DFT results

We ran GGA-PBEsol on TiVSi$_4$ [Amm2, #38] (+3.6% biaxial strain in the (001) plane) and found that its a is 3.680 angstrom, its unit-cell parameter b is 3.579 angstrom, its c is 12.70 angstrom, its density is 4.192 g cm⁻³, its mean nearest-neighbour distance is 2.530 angstrom and its shortest Ti–neighbor distance in the first coordination shell is 2.621 angstrom.
When HfZr$_2$MoC$_2$N$_2$ [Cm, #8] (+0.75% biaxial strain in the (001) plane) is calculated with r2SCAN meta-GGA, the a is 12.56 angstrom, the unit-cell parameter b is 3.215 angstrom, the c is 5.535 angstrom, the density is 8.466 g cm⁻³, the mean nearest-neighbour distance is 2.244 angstrom and the shortest C–neighbor distance in the first coordination shell is 2.212 angstrom.
When FePd [R-3m] is calculated with GGA-PBEsol, the a is 2.675 angstrom, the c is 12.87 angstrom, the density is 10.14 g cm⁻³ and the mean nearest-neighbour distance is 2.642 angstrom.
When In$_2$Ga$_3$AlAs$_6$ [P3m1, #156] (-0.5% biaxial strain in the (0001) plane) is calculated with GGA-PBEsol, the a is 4.085 angstrom, the c is 20.23 angstrom, the density is 5.198 g cm⁻³, the mean nearest-neighbour distance is 2.476 angstrom, the shortest As–neighbor distance in the first coordination shell is 2.442 angstrom and the distance from arsenic to the furthest atom in its first coordination sphere is 2.626 angstrom.
We ran GGA-PBEsol on PbBi5 [P-62m] and found that its a is 6.099 angstrom, its c is 5.602 angstrom, its density is 11.52 g cm⁻³, its mean nearest-neighbour distance is 3.458 angstrom, its shortest Pb–neighbor distance in the first coordination shell is 3.473 angstrom and its distance from lead to the furthest atom in its first coordination sphere is 3.521 angstrom.
We ran GGA-PBE on ordered Hf$_{0.25}$Zr$_{0.75}$N [Cmmm, #65] and found that its a is 6.482 angstrom, its unit-cell parameter b is 9.166 angstrom, its c is 3.238 angstrom, its density is 8.773 g cm⁻³ and its mean nearest-neighbour distance is 2.273 angstrom.
When a 2D sheet of Bi$_2$Te$_2$S is calculated with GGA-PBE, the a is 4.280 angstrom, the mean nearest-neighbour distance is 3.040 angstrom, the vertical distance between the top and bottom atoms is 7.094 angstrom, the shortest S–neighbor distance in the first coordination shell is 3.032 angstrom and the distance from sulfur to the furthest atom in its first coordination sphere is 3.032 angstrom.
When TaW$_2$MoP$_4$ [Cm, #8] (+0.8% biaxial strain in the (001) plane) is calculated with GGA-PBEsol, the a is 14.16 angstrom, the unit-cell parameter b is 3.247 angstrom, the c is 5.580 angstrom, the density is 10.87 g cm⁻³, the mean nearest-neighbour distance is 2.453 angstrom and the shortest W–neighbor distance in the first coordination shell is 2.435 angstrom.